Calculated properties

1. bare Ag(111), surface Ag atom (bonded to 12 Ag; 2.3 Å below the surface's top heavy atom; one of 16 alike): r²SCAN+rVV10 minimum Ag–Ag bond length 2.87 Å, maximum Ag–Ag bond length 2.88 Å